O_i in amorphous Ga2O3 / HISS (remark: a learned potential made the glass; not checked against measurements, and a related check on crystals missed) / standard deviation of the (0/-2) charge transition level over sites: 0.19 eV / site-to-site spread (1σ) in the (0/-2) defect level position above E_v: 0.23 eV
Cl-for-O substitution in amorphous In-Zn oxide with 2 In to every 1 Zn / DD-PBE0 (remark: a learned potential made the glass; not checked against measurements; some sites trap no further electrons; some of its traps are shallow in r2SCAN, and may ionise in a larger cell) / standard deviation of the (+1/-1) charge transition level over sites: 0.38 eV
V_O in a-In-Si-O (In:Si = 14:1) / DD-PBE0 (remark: a learned potential made the glass; not checked against measurements; leaves out sites that trap nothing; some of its traps are shallow in r2SCAN, and may ionise in a larger cell) / standard deviation of the (+2/0) charge transition level over sites: 0.48 eV / transition energy E(+2/0), standard deviation over sites, after any downhill jump in each charge state: 0.33 eV / standard deviation among sites of the +2/0 charge transition level, both charge states confined to one site: 0.31 eV